An Al atom (in C4H10AlO; bonded to O and C, and to 2 Ir of the surface) of the adsorbed product of the step AlMe2(OiPr) → AlMe(OiPr)* + Me* on bare Ir(111) (coverage 0.98 per nm²) was studied in PBEsol ΔSCF on r2SCAN+rVV10 geometries (remark: its lab check passed, but had no case like this; its calibration, in a metal, may not carry over; the product may have lower forms), where its Al 2p3/2 binding energy (referenced to the Fermi level, calibrated to one measured line) equals 72.46 eV. Within r2SCAN ΔSCF on r2SCAN+rVV10 geometries, a C atom (bonded to 3 H and Si; one of 3 alike) of intact adsorbed SiHMe3 on pristine (001) facet of m-HfO2 (coverage 0.95 per nm²) (remark: its lab check passed, but had no case like this; the surface is metastable, as it has a lower form; at best metastable, as a reacted form is lower) is found to have a C 1s binding energy (referenced to the vacuum level of the adsorbate-free surface, calibrated to one measured line) of 289.92 eV. An O atom (bonded to 2 Ga and 1 Zn; 2.74 Å from the defect) at interstitial H (charge -1; as H on metal; nearest metals Zn at 1.6 Å, Zn at 1.7 Å, Ga at 3.2 Å, Ga at 3.2 Å and Ga at 3.5 Å) in amorphous Ga-Zn oxide (Ga:Zn = 1:1) was studied in DFT-r2SCAN (remark: not checked against measurements; a learned potential made the glass; usually not the lowest form at this charge; includes a lasting rearrangement of the glass; without the cell's charged background, about 0.2 eV higher per unit of positive charge; with the core hole its sign may differ), where its O 1s BE shift (initial state only) vs. mean O BE of the defect-free film equals 0.18 eV and its initial-state O 1s core-level binding energy shift relative to the same atom in the defect-free structure equals 0.33 eV. A H interstitial in CdTe (net spin 1 μB at charge 0 and 0 μB at charge -1) was studied in DFT-r2SCAN (remark: one charge is never the lowest (negative U); from an extrapolated curve; such values missed their lab check), where its Franck–Condon shift d_FC in charge state 0, from the geometry of charge state -1 equals 0.56 eV and its Franck–Condon shift d_FC in charge state -1, from the geometry of charge state 0 equals 1.65 eV. Within harmonic transition-state theory on optB88-vdW//rev-vdW-DF2, MoO2Br2(ads) → MoOBr2(ads) + O(ads) on Mo3Si(110) (Si termination, H precoverage 14.8 nm⁻²) (1.35 nm² cell) (remark: the same calculation in rev-vdW-DF2 missed its lab check on clean surfaces' barriers; the barrier may be too high, as the path starts above the reactants' lowest state; the layer rearranges into a higher form than its reference, and a lower one may exist; may be too fast, as any rise to the separated fragments isn't counted) is found to have a log10 of the reactive sticking probability at 300 °C, assuming no blocking by the layer of 0.0. Within DFT-HSE06, a Co-for-Hf substitution in HfZrO4 (Pc, No. 7) (polar orthorhombic phase, Hf and Zr in alternate (001) planes, charge +1, spin 1, about C1 symmetry, nucleus: Zr with 7 O at 2.08 to 2.29 Å, 3.63 Å from the atom with the most spin) (remark: hardly checked against measurements for such a metal; a lower, rearranged state exists; the ground state is unsure; the isotropic part is numerically unsure by about 3 MHz; the isotropic part lacks core polarization) is found to have a smallest-magnitude principal value of the ⁹¹Zr hyperfine tensor of -1.76 MHz, a ⁹¹Zr principal hyperfine coupling constant of intermediate magnitude of -1.91 MHz and a largest-magnitude principal value of the ⁹¹Zr hyperfine tensor of -3.57 MHz. An O atom (bonded to 2 Ga and 2 Zn; 2.87 Å from the defect) at interstitial H (charge +1; as a hydroxyl; nearest metals Ga at 2.3 Å, Zn at 2.4 Å, Zn at 2.4 Å, Ga at 2.7 Å and Ga at 3.0 Å) in amorphous In-Ga-Zn oxide (In:Ga:Zn = 1:4:1) was studied in DFT-r2SCAN (remark: such values missed their lab check; a learned potential made the glass), where its nuclear quadrupole coupling constant C_Q of ¹⁷O equals 4.32 MHz and its EFG asymmetry parameter η equals 0.61. the gas-phase addition reaction between Nb((CH3)3CN)(N(CH3)2)3 and HI that gives Nb((CH3)3CNH)(N(CH3)2)3I was studied in ωB97X-D3(BJ), where its Hirshfeld charge of Nb in the first reactant equals 0.78 e, its internuclear distance of the reacting H–I bond in the second reactant equals 1.61 angstrom and its Mayer bond order of the second reactant's reacting hydrogen–iodine bond equals 0.99. solid CoGa2(C5H10O2)2(tBu)4 (C5H10O2 has SMILES CC(C)(C[O-])C[O-]) (molecular crystal, space group P-1, 3 formula units per primitive cell, an ordered model of a disordered crystal) was studied in r2SCAN-D4//rev-vdW-DF2 (remark: the same calculation in rev-vdW-DF2 missed its lab check on differences between like compounds), where its electronic sublimation energy (no vibrational corrections) equals 129.8 kJ mol⁻¹, its ΔH_sub(298 K) estimated as ΔE_static − 2RT equals 124.8 kJ mol⁻¹ and its D4 dispersion correction to the static sublimation energy equals 98.7 kJ mol⁻¹. Within optB88-vdW//rev-vdW-DF2, C2H4 adsorbed on the Hf/N-terminated HfN(100) surface (remark: the same calculation in rev-vdW-DF2 missed its lab check) is found to have an adsorption energy E_ads (negative = bound) of -1.14 eV and an E_f (vs. CH4(g), H2(g)) of 1.17 eV. Intact adsorbed AsH3 on clean Pt(111) (coverage 0.94 per nm²) was studied in r2SCAN on r2SCAN+rVV10 geometries (remark: at best metastable, as a reacted form is lower), where its work function (WF) of the surface with the adsorbed species equals 4.79 eV. Within r2SCAN+rVV10, the reaction Ge2H6(g) → Ge2H5* + H* (dissociative adsorption) at facing atoms of two dimer rows (bare Si and bare Si) on clean Si(001)-2×1 (2.36 nm² cell) (remark: a state with two lone dangling bonds may have a lower, spin-polarized form) is found to have a Δμ⊥ of the cell (outward), products adsorbed relative to the surface before the step of 0.49 e Å. the reaction Ni(dmap)2* → Ni(CH3N(CH3)CH2C(CH3)O)(dmap)* + H* on Ni/Si-terminated NiSi(111) precovered with 3.9 I per nm² (1.54 nm² cell, dmap: 1-dimethylamino-2-propoxide) was studied in rev-vdW-DF2 (remark: this method missed its lab check on clean surfaces' barriers; the saddle has no imaginary mode on a rigid slab), where its forward activation barrier from the adsorbed reactant equals 2.22 eV. Au on B's site in cubic BAs (F-43m) was studied in DD-RSH-CAM (remark: spin-orbit coupling matters here, and is left out; less sure for a partly filled d or f shell), where its (0/1+) donor level above the valence band equals 0.43 eV, its (0/1+) donor level below the conduction band equals 1.36 eV, its (1-/0) acceptor level above the valence band equals 0.97 eV and its (1-/0) acceptor level below the conduction band equals 0.82 eV. Within PBEsol ΔSCF on r2SCAN+rVV10 geometries, a C atom (in CH3In; bonded to 3 H and In) of the adsorbed product of the step InMe2* → InMe* + Me* (earlier: InMe3 dissociates at its bond to Me) on bare Ge(100), with buckled dimers (p(2×2)) (coverage 0.78 per nm²) (remark: its lab check passed, but had no case like this; the product may have lower forms) is found to have a C 1s binding energy (referenced to the vacuum level of the adsorbate-free surface, calibrated to one measured line) of 288.25 eV. La hopping between interstitial positions in CaF2 (Fm-3m, No. 225) (path: the lowest for long-range travel, charge +3) was studied in DFT-r2SCAN (remark: it may have changed its form; not checked against measurements), where its activation energy for migration under hydrostatic strain, volume change -1.5% equals 3.336 eV and its diffusion barrier with -2% equibiaxial strain applied in the (001) plane (most favourable orientation) equals 3.395 eV. Within RPBE, P substituting for Ni at the coincidence interface of Si-terminated NiSi2(111) with Si-terminated 3C-SiC(111) (one solute atom per 1.13 nm², matched at 9:13 surface cells, rotated by 13.9°, SiC strained by 2.9% and 2.9%) (remark: not checked against measurements; an idealized interface, with no sites tried inside the SiC) is found to have an E_seg at the most stable segregation site, relative to a substitutional site in bulk NiSi2 (negative if bound) of -1.00 eV. Cu at the Ir(111)/β-Si3N4(0001) coincidence interface (one solute atom per 1.60 nm², matched at 25:3 surface cells, rotated by 30°, Si3N4 strained by 3.2% and 3.2%) was studied in DFT-PBEsol (remark: the same calculation in r2SCAN missed its lab check; an idealized interface, with no sites tried inside the Si3N4; the fracture surfaces are metastable; includes a transfer of charge that parted faces wouldn't have), where its Rice-Wang embrittlement energy per solute atom, signed negative for embrittlers and positive for cohesion enhancers, solute ending up on the Si3N4 fracture surface equals 0.95 eV. A Ga atom (bonded to 4 O; 3.28 Å from the defect) at interstitial H (charge -1; as H on metal; nearest metals Ga at 1.7 Å, In at 1.8 Å, Ga at 2.7 Å, In at 3.1 Å and Ga at 3.3 Å) in amorphous In-Ga oxide (In:Ga = 1:1) was studied in HSE06 on r2SCAN geometries (remark: such values missed their lab check; a learned potential made the glass; usually not the lowest form at this charge; includes a lasting rearrangement of the glass), where its ⁷¹Ga quadrupolar coupling constant C_Q equals -14.3 MHz. Within PBE0-D3(BJ)/SMD//B3LYP-D4, the aqueous cleavage of the Si-N bond of Si(NH2)2F-NHSiH3 (a cluster model of silicon nitride) by HF2⁻ with NH4⁺ (3 further explicit waters, etchant at 1 mol/L, its parts already together, associative path) (remark: this method missed its lab check) is found to have a free energy of the pre-reaction complex with respect to the isolated reactants at 25 °C of 17.8 kJ mol⁻¹, a relative free energy at 25 °C of the adduct formed as the second intermediate, with the sum of the isolated reactants set to zero of -24.2 kJ mol⁻¹, a Gibbs energy ΔG of transition state 3 (silicon–oxygen bond formation) at 25 °C with respect to the reactants at infinite separation of -1.8 kJ mol⁻¹ and an Int3 adduct free energy vs. free reactants (25 °C) of -46.9 kJ mol⁻¹. Within DFT-PBEsol, diffusion of the Si vacancy along the coincidence interface of tetragonal MoSi2(110) with Si-terminated 3C-SiC(111) (matched at 4:9 surface cells, rotated by 0.1°, SiC strained by -2% and -2.3%) (remark: the same calculation in r2SCAN missed its lab check; an idealized interface) is found to have a migration barrier in the easiest direction minus the bulk's, plus the segregation energy of -0.14 eV. Within harmonic transition-state theory on RPBE//rev-vdW-DF2, HCOOH* → CHOH* + O* on Mo(110) precovered with 1.7 (CH3)3CN/nm² (1.75 nm² cell) (remark: any barrier to entering the layer is left out) is found to have a log10 of the reactive sticking probability at 300 °C, assuming no blocking by the layer of -2.6. Ru(CH2CHCHCH2)(CO)3(a) → Ru(CH2CHCHCH2)(CO)2(a) + CO(a) on Ru(0001) precovered with 7.5 × 10¹⁴ NH/cm² (1.59 nm² cell) was studied in optB88-vdW//rev-vdW-DF2 (remark: the same calculation in rev-vdW-DF2 missed its lab check on clean surfaces' barriers; the layer has a lower arrangement that the search missed; it binds differently on the clean surface), where its transition-state energy relative to that on the clean surface, both referenced to the gas phase equals 0.74 eV. An O atom (bonded to 3 Ga; 2.74 Å from the defect) at an O vacancy holding one H (charge +1; as H on metal; the missing O was bonded to 1 In and 3 Ga; nearest metals Ga at 1.9 Å, Ga at 1.9 Å, Ga at 2.4 Å, In at 2.7 Å and Ga at 3.2 Å) in amorphous InGaO_x (In/Ga = 1/2) was studied in HSE06 on r2SCAN geometries (remark: such values missed their lab check; a learned potential made the glass), where its nuclear quadrupole coupling constant C_Q of ¹⁷O equals 6.13 MHz.